{"compound": "Ti3VO8", "space_group": "Cm", "system": "-1% biaxial strain in the (001) plane", "method": "PBE", "cell volume per atom [Å^3/atom]": 11.5}
{"compound": "ordered Ta0.75Nb0.25Ir", "space_group": "I4/mmm, tetragonal", "method": "SevenNet-l3i5 (machine-learned potential)", "remark": "without LO-TO splitting", "top zone-centre optical mode [1/cm]": 169}